Crystal	Symmetry	Theory	Remark	Energy relative to the composition-weighted average of InSb and AlSb in their F-43m forms [meV/atom]
AlInSb2	P-4m2	B3PW91	doubtful: it includes the strain energy of another functional's geometry	7.306